Calculated properties

According to GGA-PBE, the (11$\bar{2}$0) surface of CoAgAl intermetallic in P3m1, no. 156 (7.0 Å thin film) has an average nearest-neighbour interatomic distance of 2.478 Å, a geometric slab thickness excluding atomic radii of 5.846 Å and a shortest nearest-neighbor distance of 2.280 Å.